Calculated properties

crystal & case & theory & minimum Bi–Bi distance within the cluster [angstrom] & nearest-neighbor distance to a surface W atom [angstrom] & cluster net charge from Bader analysis [e] & sum of the Hirshfeld spin moments of the cluster atoms [Bohr magnetons] & adhesion energy from a single-point free-cluster reference at the supported geometry (positive if bound) [eV] \\
\hline
adsorbed Bi 3-mer on O-modified W(110) (2×1 adlayer, θ = 1/2, threefold-coordinated sites) & lowest-energy flat-lying configuration & r2SCAN+rVV10 & 3.02 & 2.80 & 0.15 & 0.0 & 6.51 \\